Computed values

We ran HSE on Li$_{12}$O$_4$ICl$_3$ (Im-3m, cubic) and found that its calculated band gap E$_g$ is 5.30 eV. When K$_3$Ba$_{70}$(BO$_3$)$_{24}$P$_{23}$ (P-3m1, trigonal) is calculated with HSE, the calculated band gap E$_g$ is 1.50 eV.